Computed values

| crystal | space group | system | functional | Sharvin conductance per unit area through the (001) plane [×10¹⁵ S/m²] | Sharvin conductance per unit area through the (100) plane [×10¹⁵ S/m²] | Sharvin conductance per unit area through the (010) plane [×10¹⁵ S/m²] | Sharvin conductance per unit area through the (110) plane [×10¹⁵ S/m²] | Sharvin conductance per unit area through the (101) plane [×10¹⁵ S/m²] | Sharvin conductance per unit area through the (011) plane [×10¹⁵ S/m²] |
|---|---|---|---|---|---|---|---|---|---|
| Ca2In | Pnma | r2SCAN structure, axes b < a < c | r2SCAN+SOC | 0.126 | 0.184 | 0.185 | 0.180 | 0.163 | 0.172 |